| compound | system | method | remark | result |
|---|---|---|---|---|
| RuO₄ on fluorinated α-Al₂O₃(0001) with 15.3 bridging F/nm² | molecular adsorbate, areal density 0.73 nm⁻² | RPBE-D3//r2SCAN+rVV10 | not checked against measurements | ΔE_ads (negative means binding) -0.32 eV |
| atomic Cl adsorbed on Cu(100), with half a layer of Cl in fourfold hollows (c(2×2)) | θ = 0.99 nm⁻² | r2SCAN+rVV10 | not checked against measurements | ΔE_ads (negative means binding) -1.71 eV; ΔE_ads relative to ½ Cl₂(g) -0.40 eV |
| hexafluorobutadiene adsorbed on Si(110), with one H on each top Si atom | molecular adsorbate, areal density 0.80 nm⁻² | HSE06-D3//r2SCAN+rVV10 | not checked against measurements | ΔE_ads (negative means binding) -0.30 eV |
| PtF₂(ads) on PtSi(011) (b < a < c setting) with outermost Si layer | - | r2SCAN+rVV10//rev-vdW-DF2 | the same calculation in rev-vdW-DF2 missed its lab check; some starts fell apart, so it may be short-lived | binding energy to the surface (negative if bound) -3.60 eV; formation energy referenced to solid Pt and gas-phase HF and H₂ 1.05 eV |
| InMe3 adsorbed on β-Si3N4(0001) with 6.0 OH and 6.0 NH per nm² | coverage 0.67 per nm², intact | rev-vdW-DF2//r2SCAN+rVV10 | not checked against measurements; the surface is metastable, as it has a lower form | ΔE_ads (negative means binding) -0.63 eV |
| W(CO)₆ adsorbed on non-crystalline SiO₂ after drying, with strained, exposed Si atoms and 1.4 free OH per square nanometre | molecular adsorbate, areal density 0.69 nm⁻² | r2SCAN+rVV10 | this method missed its lab check; one small patch, and a learned potential made the glass; the surface is metastable, as it has a lower form | ΔE_ads (negative means binding) -0.68 eV |
| MoO₂Cl₂ adsorption complex on clean Ru(0001) | molecular adsorbate, areal density 0.99 nm⁻² | RPA@PBEsol//r2SCAN+rVV10 | not checked against measurements; partly dissociated, with a bond stretched by over 18%; at best metastable, as a reacted form is lower in r2SCAN+rVV10 | ΔE_ads (negative means binding) -3.19 eV |
| ScI₃ on the Al/Sc-terminated (111) surface of Al₃Sc | - | r2SCAN+rVV10//rev-vdW-DF2 | the same calculation in rev-vdW-DF2 missed its lab check | binding energy to the surface (negative if bound) -3.71 eV; formation energy referenced to solid Sc and gas-phase HI and H₂ -8.03 eV |
| N₂ adsorbed on W(110)-(2×1)-O with 0.5 ML O in threefold hollows | molecular adsorbate, areal density 0.88 nm⁻² | r2SCAN+rVV10 | not checked against measurements | ΔE_ads (negative means binding) -0.37 eV |
| fluorinated m-ZrO₂(-111) (18.0 F/nm²) with adsorbed Si₂H₆ | molecular adsorbate, areal density 0.75 nm⁻² | r2SCAN+rVV10 | not checked against measurements; the surface is metastable, as it has a lower form | ΔE_ads (negative means binding) -0.42 eV |
| HfCl4 adsorbed on hydroxylated tetragonal SrTiO3(001), SrO-ended, with 3.3 OH that bridge two Sr and 3.3 lattice OH per nm² | coverage 0.83 per nm², intact | ωB97M-V//r2SCAN+rVV10 | not checked against measurements; the real surface's reconstruction is left out; the surface is metastable, as it has a lower form; a bond of the surface opens | ΔE_ads (negative means binding) -4.37 eV |
| O₃ adsorption complex on clean Al(111) | molecular adsorbate, areal density 0.91 nm⁻² | r2SCAN+rVV10 | this method missed its lab check; a lower site may have been missed; at best metastable, as a reacted form is lower in r2SCAN+rVV10 | ΔE_ads (negative means binding) -4.38 eV |
| WCl5 adsorbed on 4H-SiC(0001), with one OH on each top Si atom | coverage 1.02 per nm², intact | HSE06-D3//r2SCAN+rVV10 | not checked against measurements; an idealized termination | ΔE_ads (negative means binding) -0.58 eV |
| SiH₄ on a GaN(10-10) slab terminated by one NH₂ per top Ga atom and one H per top N atom | molecular adsorbate, areal density 1.01 nm⁻² | r2SCAN+rVV10 | not checked against measurements | ΔE_ads (negative means binding) -0.28 eV |
| cyclo-C(CH₂CH₃)CH₂CH₂CH₂CH adsorbed on Rh(211) | - | r2SCAN+rVV10//rev-vdW-DF2 | the same calculation in rev-vdW-DF2 missed its lab check; the slab's lower magnetic state isn't used | binding energy to the surface (negative if bound) -2.39 eV; formation energy referenced to gas-phase CH₄ and H₂ 4.26 eV |
| AlH₂I on the Al/Co-terminated (110) surface of CoAl | - | optB88-vdW//rev-vdW-DF2 | the same calculation in rev-vdW-DF2 missed its lab check; some starts fell apart, so it may be short-lived | binding energy to the surface (negative if bound) -3.43 eV; formation energy referenced to solid Al and gas-phase HI and H₂ -3.68 eV |